Computed values

The initial uptake of SiHCl3 with no inhibitor on Si(100)-(2×1), with one Cl on each dimer atom versus amorphous SiO2 with 4.1 OH per nm² (precursor at 10 Pa) was studied in transition-state theory on optB88-vdW//r²SCAN+rVV10 (no better than guessing on published processes) (remark: r2SCAN+rVV10 missed its lab check on sticking probabilities; first steps on ideal surfaces, not a film's selectivity; one patch of a glass that a learned potential made; the limits are for a further step that takes 1 s or no time; the slab has a lower form; this approach missed its lab check on selectivity; uptake on Cl-terminated Si may be too high), where its log10(uptake rate on Cl-terminated Si / uptake rate on SiO2) at 400 °C (lower bound) equals -23.1, its log10(uptake rate on Cl-terminated Si / uptake rate on SiO2) at 500 °C (lower bound) equals -21.6, its log10(uptake rate on Cl-terminated Si / uptake rate on SiO2) at 600 °C (lower bound) equals -20.5, its upper bound on log10 of the ratio of the uptake rate on Cl-terminated Si to that on SiO2 at 400 °C equals -9.6, its upper bound on log10 of the ratio of the uptake rate on Cl-terminated Si to that on SiO2 at 500 °C equals -8.2 and its upper bound on log10 of the ratio of the uptake rate on Cl-terminated Si to that on SiO2 at 600 °C equals -7.1.